First-principles data

According to DFT (r2SCAN), PbCd3Si2O9 (P21/c) has a computed VBM–CBM gap of 1.22 eV. At the hybrid DFT (HSE06) level, Ba₃B₁₂Se₂ (I4/mmm) shows a computed VBM–CBM gap of 0.76 eV. At the DD-r2SCANH with spin-orbit coupling level, Ir₄Si₃As₂Te₃ (C2) shows a computed VBM–CBM gap of 1.09 eV. According to vdW-DF3-opt2, SnPbS₂ (Pm) has a computed VBM–CBM gap of 0.63 eV. When SnPbS2 (Pnma) is measured, the optical gap is 1.05 eV. According to DD-r2SCANH with spin-orbit coupling, LaNaSe₂ (R-3m) has a computed VBM–CBM gap of 3.33 eV. According to hybrid DFT (HSE06), ScGaSiO5 (Pnma) has a computed VBM–CBM gap of 5.69 eV. According to hybrid DFT (HSE06), Nb₃AlCu₁₁GdO₁₆ (P1) has a computed VBM–CBM gap of 2.11 eV. At the G0W0 with spin-orbit coupling level, PtBa₄Se₃ (Pm-3m) shows a computed VBM–CBM gap of 2.94 eV.